DFT results

Ru(CO)3(ads) on O-precovered Ru(0001) with an O areal density of 12.6 × 10^14 cm⁻², 1.59 nm² surface supercell / rev-vdW-DF2 (remark: this method missed its lab check on clean surfaces) / reaction energy to form it from solid ruthenium and gaseous CH4, H2O and H2: 5.42 eV
HfO2(-111) (monoclinic, clean surface), one impact of a neutral 25 eV Ar atom, incident along the normal, aimed at a point 0.1 Å from the middle of the widest gap between the top atoms, on a line that passes 0.30 Å from O 2.0 Å below the top and 1.78 Å from Hf 1.5 Å below the top, slab at 0 K / r2SCAN molecular dynamics (remark: not checked against measurements; one trajectory, not a mean) / final kinetic energy of the scattered Ar atom: 7.58 eV / fraction of incident energy retained by the reflected Ar: 30.3 % / θf (scattered Ar, from normal): 15 ° / angular deflection of the scattered argon from its initial direction: 165 °
an isolated pair of neutral S and Fe atoms, lowest electronic state found, relative to the separate atoms / scalar-relativistic MP2 (remark: not checked against measurements) / interaction energy ΔE_int at 0.2 Å: 7956.4 eV / interaction energy ΔE_int at 0.25 Å: 5039.9 eV / interaction energy ΔE_int at 0.3 Å: 3292.3 eV / interaction energy ΔE_int at 0.35 Å: 2236.3 eV / interaction energy ΔE_int at 0.4 Å: 1561.6 eV / interaction energy ΔE_int at 0.45 Å: 1117.4 eV
bare W(110), reaction Hf(OtBu)4 → C16H35HfO4* + H* (by C-H scission; Hf(OtBu)4 = tetrakis(tert-butoxo)hafnium) at a full inhibitor layer of (dimethylamino)trimethylsilane (bound by SiMe3(NMe2) → SiC5H14N* + ½ H2; 2.0 per nm²), less one molecule per cell,, 1.48 nm² cell, gas at 10 Pa / transition-state theory on r2SCAN+rVV10 (remark: not checked against measurements; with estimated vibrations) / Arrhenius activation energy Ea with the adsorbed state as initial state, T = 250 °C: 0.40 eV / log10 of the first-order pre-exponential factor for reaction of the adsorbed species in s⁻¹ at 250 °C: 9.7 / log10 of the surface reaction rate constant relative to the adsorbed state, k in s⁻¹, T = 250 °C: 5.9 / log10 kr (reverse reaction, kr in s⁻¹) at 250 °C: 2.6 / lg of the reactive collision probability at the surface at 250 °C: -3.2